First-principles data

When the Ca-Ni-Pt-Ga compound Ca2NiPtGa (space group No. 44) (under 4.5 GPa pressure) is calculated with hybrid DFT (HSE06), the density of states within about 0.2 eV of the Fermi level is 0.360 states/eV per atom.
We ran PET-OMat-S (machine-learned potential) on the Au-Cu compound Au7Cu (space group No. 225) (remark: without LO-TO splitting) and found that its highest zone-center phonon is 154 cm⁻¹.
We ran DFT (r2SCAN) on the Ag-Cu-Al-In compound Ag2Cu2Al5In3 (space group No. 42) and found that its volume is 19.0 Å³ per atom.
We ran DFT (r2SCAN) on CoN (space group F-43m) (-3% uniaxial strain along [110]) and found that its density is 6.516 g/cm³, its mean distance to the nearest neighbour is 1.812 Å, its shortest distance from N to its first shell of neighbours is 1.812 Å, its longest distance from N to its first shell of neighbours is 1.832 Å and its mean transverse strain is 1.198 %.
When the Ba-Cu compound BaCu3 (space group No. 166) (in the BaPt3 lattice) is calculated with SOGGA11, the density of states within about 0.2 eV of the Fermi level is 0.481 states/eV per atom.
When ordered Al0.5In0.5N (space group No. 115) is calculated with DFT-PBEsol (remark: doubtful), the mean electronic relative permittivity is 6.423 and the long-wavelength refractive index (mean over directions) is 2.534.
We ran BEEF-vdW on the rubidium bismuth selenide Rb3BiSe4 (space group No. 217) and found that its hole mass (harmonic mean over directions) is 1.852 m_e, its elastic constant C11 is 24.48 GPa, its elastic constant C12 is 4.02 GPa and its elastic constant C44 is -0.81 GPa.
We ran hybrid DFT (HSE06) on the gold copper tin antimonide Au2Cu2SnSb (space group No. 107) (ε_biax = +2% in the (001) plane, all other strains zero) (remark: doubtful) and found that its energy relative to the unstrained cell is 8.584 meV/atom.
We ran PET-OMAD-S (machine-learned potential) on V2NAs (space group No. 194) and found that its bulk modulus is 200 GPa.
When the Mo-Nb compound Mo3Nb (space group No. 63) (in the Ta3Nb lattice) is calculated with DFT (r2SCAN), the electron-phonon coupling constant λ is 0.294 and the electrons' mean free path at 300 K is 14.29 nm.
When the lithium scandium tin oxide LiScSn2O6 (space group No. 146) is calculated with DFT (r2SCAN), the theoretical band gap is 3.38 eV.
We ran DFT (r2SCAN) on ilmenite-type NaNbO3 (space group R-3) (+1% biaxial strain in the (0001) plane) and found that its static dielectric constant is 14.5. As measured, unstrained NaNbO3 (Pbcm) has a static permittivity of 209 (approximate value).